First-principles data

At the r2SCAN level, a substitutional scandium impurity at the zirconium site (Sc(Zr)) (next to 4 Mg and 8 Zr) in MgZr4Zn (P4/mmm) (1 in 16) shows a density of states within about 0.4 eV of the Fermi level of 0.821 states/eV per atom.
At the PBEsol level, the (1 0 0) ScRh2Si surface (I4/mmm) (4.1 Å film) shows a density of states within about 0.2 eV of the Fermi level of 0.561 states/eV per atom.
According to HSE06, a sheet of Cu2MoCl6 has an electron affinity of 6.08 eV.
At the BEEF-vdW level, La2Pt4Al3Sn (P-4m2) shows a density of states within about 0.4 eV of the Fermi level of 0.591 states/eV per atom.
According to PBEsol, MnFe2Ni (P3m1) has a lowest optical phonon at the zone centre (negative if imaginary) of 134.6 cm⁻¹.
According to HSE06, a substitutional nickel impurity at the iron site (Ni(Fe)) (site 4 of 5) in Fe5Co3B4 (Cm) (1 in 15) (remark: doubtful: it includes the strain energy of another functional's geometry) has a substitution energy of -0.32 eV.
According to r2SCAN, CsAsS3 (Immm) has a mean electron effective mass of 1.38 m_e.
At the LDA level, Ag2GeSbS4 (Pmn21) shows a density of states within about 0.4 eV of the Fermi level of 0.151 states/eV per atom.